formula, case, method, remark, result
zero-bias junction of FE Hf0.5Zr0.5O2(001) (Pca2_1) with O-terminated RuO2(100) on both sides, "8 cation planes thick, ordered alloy, rutile RuO2 strained to fit the film, abrupt single-domain model, polarization counted from cubic fluorite, with 1/2 N added for each outermost cation at its top interface", LDA on r2SCAN+rVV10 geometries, not checked against measurements; an energy is sensitive to spin, energy difference between the polarities (polarized up minus down) -0.58 J/m²
a shorted capacitor of polar (Pca21) ZrO2 (001) on Ti-ended TiN(111) and under Mo(110), "8 cation planes thick, rock-salt TiN and bcc Mo strained to fit the film, abrupt single-domain model, polarization counted from cubic fluorite", r2SCAN+rVV10, not checked against measurements, energy difference between the polarities (polarized up minus down) -0.67 J/m²; voltage on the top electrode that makes both polarities equally stable (to first order) 0.68 V
"Ru/o-Hf0.5Zr0.5O2/Ru stack in short circuit ((111)-oriented Pca2_1 film, (0001)-oriented metal)", "6 cation planes thick, ordered alloy, hcp Ru strained to fit the film, abrupt single-domain model, polarization counted from cubic fluorite, with Ge in place of all the outermost cations at its top interface", PBEsol with a finer k-mesh on r2SCAN+rVV10 geometries, not checked against measurements, energy difference between the polarities (polarized up minus down) -0.39 J/m²
"shorted Hf0.5Zr0.5O2-based FeCAP (Pca21 phase, (111) orientation) with Ir(111) electrodes", "6 cation planes thick, ordered alloy, fcc Ir strained to fit the film, abrupt single-domain model, polarization counted from cubic fluorite, with 1/2 O added and 1/2 H added for each outermost cation at its top interface", PBEsol with a finer k-mesh on r2SCAN+rVV10 geometries, not checked against measurements, energy difference between the polarities (polarized up minus down) -0.29 J/m²